DFT results

r²SCAN on HSE06 geometries predicts that N on O's site next to a vacancy of O in HfZrO4 (space group Pc) (polar orthorhombic phase, Hf and Zr in alternate (001) planes, charge 0, spin 1/2, on the O site with 1 Hf and 2 Zr at a mean 2.11 Å and the O site with 2 Hf and 2 Zr at a mean 2.19 Å, about C1 symmetry, nucleus: Hf with 5 O at 2.08 to 2.19 Å and 1 N at 2.13 Å, 3.93 Å from the atom with the most spin) has a net spin on the atom (in its Voronoi cell) of 0.157 electrons. r2SCAN predicts that H solute at the Σ9 (221)[1-10] STGB in fcc Cu (interstitial solute, areal density 2.61 nm⁻²) has a shortest H-Cu distance of 1.77 Å, a Bader charge of the H solute of -0.27 e and an expansion normal to the boundary, relative to the clean one of 0.04 Å. RPBE//rev-vdW-DF2 gives COH(a) → OH(a) + C(a), RhAl(110), Al/Rh termination (remark: not checked against measurements) a reaction energy (each species adsorbed separately) of 0.71 eV. transition-state theory on optB88-vdW//r²SCAN+rVV10 predicts that benzaldehyde adsorbed on methylated amorphous SiO2 as a model for SiOCH, with 2.8 Si–CH3 nm⁻² and 1.4 OH nm⁻² (lateral cell area 1.45 nm², under 10 Pa of gas) (remark: not checked against measurements; a lower, reacted state exists; one patch of a glass that a learned potential made; the slab may have a lower form) has a log10 of the equilibrium fractional coverage by the intact molecule, ignoring reactions (250 °C) of -4.6. r2SCAN gives Hf0.5Zr0.5O2:Ca,W (6.25 and 6.25 cat%, respectively) in the monoclinic P21/c phase (σ = 0, single SQS configuration, Hf14Zr14Ca2W2O64) (remark: not checked against measurements) a mean optical permittivity of 4.78. r²SCAN+rVV10 predicts that a Mo atom (bonded to 6 C) of intact adsorbed Mo(CO)6 on bare monoclinic ZrO2(-111) (coverage 0.75 per nm²) has a shortest bond length Mo-C of 1.97 Å, a longest bond length Mo-C of 2.22 Å and a height above the adsorbate-free surface's top heavy atom of 2.8 Å. r2SCAN predicts that Hf0.5Zr0.5O2 (polar orthorhombic Pca2₁) doped with In on 18.8% of the cation sublattice and charge-balanced by vacancies on 4.69% of O sites (fully relaxed (zero stress), one Hf13Zr13In6O61 SQS realization, single ferroelectric domain, Voigt axes 1 ∥ long lattice vector and 3 ∥ P counted from fluorite) (remark: not checked against measurements; the polar phase is strongly distorted; a more distorted form of the stress-free polar phase is lower) has a piezoelectric constant e33 of -0.47 C/m², a piezoelectric constant e31 of -0.56 C/m², a piezoelectric constant e32 of -0.88 C/m², a piezoelectric constant e15 of -0.04 C/m² and a piezoelectric constant e24 of 0.49 C/m². optB88-vdW//r²SCAN+rVV10 gives the reaction N-H* + Si(nBu)(OH)3 → N-Si(nBu)(OH)2* + H2O (Si(nBu)(OH)3 = butyltrihydroxysilane) on NH2/NH-terminated amorphous Si3N4 (4.3 NH2/nm², 4.3 NH/nm²) (in-plane cell area 1.16 nm²) (remark: not checked against measurements; its edge-sharing tetrahedra may be unusually reactive; one patch of a glass that a learned potential made; the slab has a lower form) a reaction energy (from the separated reactants to the adsorbed products) of -0.96 eV, a reaction energy (from the separated reactants to the separated products) of -0.40 eV and a desorption energy of the gaseous product of 0.56 eV. rev-vdW-DF2 predicts that CH2CN(ads) → CHCN(ads) + H(ads) on Si-terminated NiSi2(111) (remark: not checked against measurements) has a reaction energy (each species adsorbed separately) of 0.33 eV. RPBE//r²SCAN+rVV10 predicts that the reaction Al(PMe3)* + PMe3(g) → Al(PMe3)2* at a top Al atom (originally bonded to 5 F) on amorphous form of AlF3 (1.39 nm² slab cell) (remark: not checked against measurements; a state may be metastable; one site of one small amorphous model) has a reaction energy of the ligand's uptake of 0.08 eV. optB88-vdW//rev-vdW-DF2 gives CO adsorbed on Mo(110) precovered with 6.2 O per nm² (1.12 nm² cell) (remark: the same calculation in rev-vdW-DF2 missed its lab check on clean surfaces) an adsorption energy (negative if bound) of -1.63 eV and a change in adsorption energy from the clean surface (positive if weaker) of 0.28 eV. LAK on r²SCAN geometries gives an O atom (bonded to 3 Ga at 1.85 to 1.89 Å) in amorphous InGaZnO4 generated with a cooling rate of 3 K/ps (pristine, quenched model 5) (remark: such values missed their lab check; a learned potential made the glass) a quadrupole coupling C_Q of ¹⁷O of 5.09 MHz.